According to rev-vdW-DF2//r²SCAN+rVV10, the etch step (*O)SiF3 + CH3F(g) → *OCH3 + SiF4(g) (CH3F breaking the last Si-O back bond; once the site has reacted with 1 HF) on α-quartz SiO2(0001) surface with 9.7 geminal OH groups per nm² (1.44 nm² cell) (remark: r2SCAN+rVV10 missed its lab check on barriers; other bonds change too) has an energy barrier from the adsorbed reactants to the transition state of 3.86 eV, an energy of the transition state with respect to the infinitely separated reactants of 3.49 eV and an activation energy of the reverse reaction starting from the adsorbed products of 3.46 eV.